Simulation summary

[r2SCAN] Ti8Mo2Mn (C2/m): heat of formation = -0.04 eV/atom
[r2SCAN] Bi2SiO5 (C2/c): heat of formation = -1.95 eV/atom
[r2SCAN+rVV10] KSb2 (C2/m): heat of formation = -0.39 eV/atom
[r2SCAN+U+rVV10] W2O2Te3Se4Cl8 (Cc): heat of formation = -0.84 eV/atom